Calculated properties

Within BEEF-vdW (VASP, free layers: 2, k points: 12, layers: 4), oxygen on a monolayer of Rh on Os(0001) at -0.7% strain is found to have a O adsorption energy at 1/4 ML of -1.72 eV and a O adsorption energy from 1/4 to 1/2 ML of -1.18 eV. Within the mean of r2SCAN and BEEF-vdW, O/Cu(111) (ε = +1%) is found to have a O adsorption energy at 1/4 ML of -1.60 eV, a O adsorption energy from 1/4 to 1/2 ML of -0.31 eV, a O adsorption energy from 1/2 to 1 ML of 1.11 eV, a change in work function at 1/4 ML of 0.99 eV, a upright O vibration at 1/4 ML of 458 cm⁻¹ and an energy of swapping the top two layers under oxygen of 0.00 eV/atom.